DFT results

chromium trioxide [Ama2], -0.75% axial strain in the [001] direction; PBE+D3(BJ); energy relative to the unstrained cell 0.139 meV/atom; uniaxial stress, positive in tension -0.155 GPa
PtIrSi2 [P21/m]; DFT-PBE; lattice constant a 5.473 Å; lattice constant b 3.580 Å; lattice constant c 6.095 Å; density 12.34 g/cm³; mean distance to the nearest neighbour 2.423 Å; β of the conventional cell 90.65 °
CGeSi6 [P3m1]; PET-MAD-S 1.6 (machine-learned potential); energy of formation 0.26 eV/atom
Li16Sb2N8O [R-3]; DFT-PBE; theoretical smallest direct gap 2.413 eV
ZnPbSSe [R3m]; r2SCAN+SOC; mean electron mass 0.53 m_e
CuRu2LiO6 [R32]; MACE-MPA-0 (machine-learned potential); volume 10.2 Å³/atom
TiSi3C4 [P3m1], -4.5% axial strain in the [11-20] direction; GFN1-xTB (tight binding); mean electron mass 1.47 m_e
AlGa3As3P [Pm]; DFT-PBE (remark: doubtful: it includes the strain energy of another functional's geometry); energy of formation -0.38 eV/atom